Formula  Symmetry  Case  Method  Remark  Substitutional energy [eV]
Y4ScAs5  I4/m  Ca(Sc) defect, 1 in every 4 substituted  BEEF-vdW  doubtful: it includes the strain energy of another functional's geometry  0.5
Ta3Nb4Fe  P4/mmm  Mo(Nb) defect (14-fold site), 1 in every 16 substituted  MACE-MPA-0 (machine-learned potential)  -  0.3
MgLa2CoC  P4/mmm  B(C) defect, 1 in every 6 substituted  PBEsol  -  0.5
TaIr  Pmma  W(Ir) defect (site 1 of 2), 1 in every 12 substituted  HSE06  -  1.9
akimotoite (MgSiO3)  -  Zr(Mg) defect, 1 in every 8 substituted  rev-vdW-DF2  doubtful: it includes the strain energy of another functional's geometry  4.5
MoIr3  P6_3/mmc  In(Mo) defect, 1 in every 6 substituted  TPSS  doubtful: it includes the strain energy of another functional's geometry  1.1
LaYAuZn  F-43m  Ag substituting for Au, 1 in 8  SevenNet-0 (machine-learned potential)  -  1.0
TiNbW2N4  Amm2  F(N) defect (next to 2 Nb, 1 Ti and 3 W), 1 in every 12 substituted  r2SCAN  -  2.0
Cu2ZnSnSe3Te  Cm  As substituting for Te, 1 in 4  r2SCAN+rVV10  doubtful: it includes the strain energy of another functional's geometry  0.5
CaGa4O7  C2/c  Hg(Ga) defect (site 2 of 2), 1 in every 8 substituted  PBEsol  -  6.0
KNaCd2Sb2  P-3m1  Sr(K) defect, 1 in every 4 substituted  PBEsol  -  -0.7
Heusler Co2MnGa  Fm-3m  Ir(Ga) defect, 1 in every 8 substituted  r2SCAN  -  0.3
BaPd4Bi2  P4_2/mnm  Sb(Bi) defect, 1 in every 8 substituted  vdW-DF3-opt2  doubtful: it includes the strain energy of another functional's geometry  -0.5
Mg2Cu3Ge  R-3m  Si(Ge) defect, 1 in every 4 substituted  PBEsol  -  -0.3
stannite Cu2HgGeS4  I-42m  Se(Ge) defect, 1 in every 5 substituted  r2SCAN  -  2.8
Ca5In2  C2/c  Zn substituting for In, 1 in 8  r2SCAN  -  1.3
Sr2ZnAsBi  P-1  Lu(Sr) defect (3-fold site), 1 in every 12 substituted  HSE06  -  0.8
Ca2Ir2GaSi  P4mm  Mg substituting for Ca (8-fold site), 1 in 8  r2SCAN  -  0.7
MnFeCo3Ni3  Pmmm  Cr substituting for Mn, 1 in 4  PBEsol  doubtful  -0.1
Cu5Al4  I4/mmm  Ni(Cu) defect (next to 4 Al and 8 Cu), 1 in every 15 substituted  r2SCAN  -  -0.7
Hf3Zr4N7  R3  Se(N) defect (site 2 of 3), 1 in every 14 substituted  SCAN  doubtful: it includes the strain energy of another functional's geometry  4.6
Ta2GaC MAX phase  P63/mmc  Bi substituting for Ta, 1 in 16  r2SCAN+SOC  -  5.7
Mg2RhSn  P6_3/mmc  Pd(Rh) defect, 1 in every 8 substituted  PBEsol  -  -0.2
Y3InS  Cmcm  P substituting for S, 1 in 6  PBEsol  -  1.1